Computed values

crystal & symmetry & system & method & remark & result \\
\hline
indium gallium zinc oxide & R3m & Hf at the Zn position, ordered model, q = +2 & PBEsol & its small supercell probably lowers the symmetry & on-site spring constant k$_{min}$ of hafnium in the most compliant direction 28.9 eV/Å²; Hf self-force constant in the principal direction of intermediate stiffness 31.1 eV/Å²; on-site IFC of Hf (stiffest axis) 31.3 eV/Å² \\
short-circuited ZrN(111)/Pca2_1-ZrO$_2$(001)/ZrN(111) heterostructure with each electrode terminated by its Zr plane & - & 8 cation layers thick, rock-salt ZrN strained to match the film, abrupt interfaces, single domain, polarization referenced to cubic fluorite, layers numbered from the interface the polarization points away from & r2SCAN+rVV10 & not checked against measurements; the electrode is strained by up to 6.2% & layer-resolved density of states at E$_F$ for cation layer 7 0.29 per eV per cation; layer-resolved density of states at E$_F$ for cation layer 8 0.43 per eV per cation \\
isolated neutral Zn–Ge atom pair & - & ΔE = E$_{pair}$ − ΣE_atom, lowest electronic state identified & scalar-relativistic PBE0 & not checked against measurements & interaction energy at a separation of 0.6 Å 835.4 eV; interaction energy at a separation of 0.7 Å 483.7 eV; interaction energy at a separation of 0.8 Å 290.9 eV; interaction energy at a separation of 0.9 Å 171.5 eV; interaction energy at a separation of 1 Å 102.2 eV; interaction energy at a separation of 1.1 Å 62.86 eV \\
hydroxylated (101) surface of α-cristobalite SiO$_2$, 4.9 OH nm⁻², all single silanols & - & reaction O-HfCl2(OH)* + H2O → O-HfCl(OH)2* + HCl (co-reactant's ligand exchange; following O-H* + HfCl4 → O-HfCl3* + HCl and then O-HfCl3* + H2O → O-HfCl2(OH)* + HCl; the grafted Hf is bonded to one O and one OH of the surface), surface supercell of 1.63 nm² & r2SCAN+rVV10 & - & TS distance between the H and Cl atoms that become bonded 1.41 Å; TS distance between the Hf and O atoms that become bonded 2.00 Å; R(O-H) in the transition-state geometry, bond broken 1.41 Å; R(Hf-Cl) in the transition-state geometry, bond broken 3.01 Å; lower bound on the imaginary frequency of the transition state 222 cm^-1 \\
the aqueous cleavage of the Si-F bond of Si(SiH3)3-F (a cluster model of silicon after a halogen's etch) by OH⁻ & - & 3 further explicit waters, etchant at 1 mol/L, associative path & PBE0-D3(BJ)/SMD//B3LYP-D4 & this method missed its lab check; rough, as its top isn't a saddle & Gibbs free energy barrier at 25 °C (largest rise from the reactants or any preceding minimum) 25.5 kJ mol⁻¹; base-10 logarithm of the per-bond Eyring rate in s⁻¹ at 25 °C and an etchant concentration of 1 mol L⁻¹ 8.3 \\
one Mg atom on free-standing monolayer 1H-MoSe2 with two Se vacancies, one in each face and as close as they can be & - & - & r2SCAN+rVV10 & this method missed its lab check & E$_{bind}$ at the most favourable binding site, free-atom reference, positive when bound 1.46 eV; transition-state energy for penetration relative to the free atom 0.76 eV; formation energy at the most stable site, referenced to bulk Mg 0.35 eV; transition-state energy for passing through the sheet, relative to bulk Mg 2.58 eV; most favorable site energy, adatom on the perfect sheet as reference -1.03 eV; transition-state energy for passing through the sheet, relative to an adatom on the pristine sheet 1.19 eV \\
CH$_2$C(O)CHNCH$_2$O on Cu(111) & - & - & RPBE//rev-vdW-DF2 & the same calculation in rev-vdW-DF2 missed its lab check & E$_f$ (vs. CH$_4$(g), H$_2$O(g), NH$_3$(g), H$_2$(g)) 8.22 eV \\
amorphous Ga-Zn oxide (Ga:Zn = 1:2) & - & O atom (bonded to 1 Ga and 2 Zn; 3.75 Å from the defect) at an O vacancy (charge 0; the missing O was bonded to 1 Ga and 2 Zn; nearest metals Zn at 1.4 Å, Ga at 1.5 Å, Zn at 2.2 Å, Ga at 3.2 Å and Ga at 3.5 Å) & r2SCAN & such values missed their lab check; a learned potential made the glass & ¹⁷O quadrupolar coupling constant C_Q 5.76 MHz; η$_Q$ 0.71 \\
monoclinic gallium oxide & - & C at the O position paired with H in an interstitial position, charge 0, spin 1/2, on the O site with 3 Ga at a mean 1.91 Å, about Cs symmetry, nucleus: Ga with 4 O at 1.83 to 1.87 Å, 3.51 Å from the atom with the most spin, mean of 2 alike & r2SCAN on HSE06 geometries & this charge is never the stable one; the isotropic part lacks core polarization; in a test radical the isotropic part was over 25% off the all-electron value & ⁶⁹Ga isotropic hyperfine coupling -8.42 MHz; axial hyperfine coupling constant b of ⁶⁹Ga (with A∥ = a + 2b) 0.32 MHz \\
gaseous Hf(NH2)(NMe2) & - & name: amido(dimethylamido)hafnium & ωB97M-V//ωB97X-D3(BJ) & not checked against measurements & vertical ionisation energy (VIE) 6.33 eV; first adiabatic ionization energy 6.12 eV \\
hafnon (hafnium silicate) & - & Si on the Hf site, charge +2, spin 1, about C1 symmetry, nucleus: O with 1 Si at 1.72 Å and 1 Hf at 2.38 Å, with the most spin & r2SCAN on HSE06 geometries & a lower, rearranged state exists; in a test radical the isotropic part was over 25% off the all-electron value & ¹⁷O A$_{iso}$ -44.4 MHz; b(¹⁷O) in A∥ = a + 2b -57.5 MHz \\
reaction NiCl$_2$(C$_2$H$_4$)(g) + e⁻ → NiCl$_2$⁺(g) + C$_2$H$_4$(g) + 2e⁻ & - & - & PBE0-D3(BJ)//ωB97X-D3(BJ) & not checked against measurements; a ground state's spin is unsure & thermochemical reaction threshold ΔE(0 K) 11.89 eV \\